{"formula": "Cr8N", "sg": "Fm-3m", "xc": "PBEsol", "E_f [eV/atom]": 0.09}
{"formula": "Al2PSb", "sg": "P3m1", "case": "+1% biaxial strain in the (0001) plane", "xc": "r2SCAN", "lattice parameter a [Å]": 4.142, "c [Å]": 6.761, "ρ [g/cc]": 3.416, "avg. NN distance r_NN [Å]": 2.464, "shortest Sb nearest-neighbour distance [Å]": 2.606, "longest center-to-vertex distance in the Sb coordination polyhedron [Å]": 2.672}
{"formula": "MoGaOCl4", "sg": "C2", "xc": "rVV10", "calculated E_gap [eV]": 0.32}
{"formula": "TiZr2SSe5", "sg": "#8", "case": "P = 0.5 GPa", "xc": "r2SCAN+D3(BJ)", "V/N [Å³/atom]": 23.5}